DFT results

We ran transition-state theory on ωB97M(2)//PBE0-D3(BJ) with Lindemann falloff on the gas-phase reaction Al(CH2CHCH2)(N(CH3)2)2 → Al(N(CH3)2) + CH3N(CH3)CH2CHCH2 (remark: the same calculation in ωB97M-V missed its lab check on main-group rates; the saddle lies below the separated products) and found that its log10 of the rate constant in s⁻¹ (300 °C, in 100 Pa of N2) is -4.4.
We ran PBEsol on the band of the twist of CH2 bonded to two C (mixed with the wag of CH2 bonded to C and Si; one mode per cell) at the reacting site after the step O-H* + Si(nPr)(OMe)3 → O-Si(nPr)(OMe)2* + MeOH on (101) surface of α-cristobalite SiO2 with 4.9 Q³ silanols/nm² (cell covering 1.6 square nanometres) (remark: not checked against measurements; the product may have lower forms; rough, from few k-points) and found that its infrared intensity (per cell, summed over both in-plane directions) is 2.8 km/mol.
When an O atom (bonded to 3 In and 1 Ga; 3.75 Å from the defect) at interstitial H (charge +1; as a hydroxyl; nearest metals In at 2.6 Å, In at 2.6 Å, In at 3.0 Å, In at 3.1 Å and In at 3.2 Å) in a-InGaZnO (In:Ga:Zn = 10:1:1) is calculated with r2SCAN (remark: not checked against measurements; a learned potential made the glass; includes a lasting rearrangement of the glass; without the cell's charged background, about 0.2 eV higher per unit of positive charge; with the core hole its sign may differ), the initial-state O 1s binding-energy shift (relative to its element's mean in the defect-free film) is 0.18 eV and the initial-state O 1s binding-energy shift (relative to the same atom without the defect) is 0.29 eV.
We ran PBE0-D3(BJ) on r2SCAN+rVV10 geometries on the reaction Si-N + CH3OH → Si-OCH3 + H-N of one molecule with one Si-N bond in hydrogenated amorphous silicon nitride (SiN:H) with 20% H (modelled as Si44N62H26) (at one 1.74 Å bond picked as typical, with the attacked Si bonded to 1 H and 3 N, and the leaving N to 3 Si at angles of 111° and 126° to the bond) (remark: barely checked against measurements; the glass is a bond-switching model; probably about 0.2 eV too low, to judge by coupled cluster on molecules; the attacked bond doesn't fully break) and found that its transition-state energy (relative to the free gas and the empty glass) is 2.37 eV and its activation barrier (from the molecule's lowest state beside the bond) is 1.16 eV.